DFT results

HSE03 gives the (11-20) facet of Tl3Br2I (P-6m2, #187) (6.8 Å thick layer) an ionization potential of 5.56 eV.